DFT-HSE06 predicts that La4N2Se3 [C2/c] has a calculated widest gap near the Fermi level of 2.429 eV and a calculated gap between filled and empty levels of 2.429 eV.

DFT-PBEsol gives MnFe2Ni [P-6m2] (remark: doubtful) a magnetic moment of 0.34 μB per atom.